Calculated properties

[r²SCAN] Mg-decorated Σ9 (114)[1-10] symmetric tilt grain boundary in bcc W, sitting substitutionally on W positions, solute excess counted as 2.35 solute atoms per nm²: d_min(Mg-W) = 2.79 Å, Bader charge of the Mg solute = 1.60 e, change in grain boundary normal expansion with respect to the clean boundary = 0.04 Å